DFT results

| compound | case | functional | remark | minimum segregation energy over all sites, referenced to an interstitial site in bulk RuAl (negative = attractive) [eV] |
|---|---|---|---|---|
| interstitial C at the Σ3 (111)[1-10] symmetric tilt grain boundary in CsCl-type RuAl | one solute atom per 0.62 nm² | PBEsol | not checked against measurements | 0.28 |
| interstitial O at the coincidence interface of RuAl(110) with N-terminated TiN(111) | one solute atom per 1.64 nm², matched at 13:21 surface cells, rotated by 11.3°, TiN strained by 1.7% and -1.2% | RPBE | not checked against measurements; an idealized interface, with no sites tried inside the TiN | -0.64 |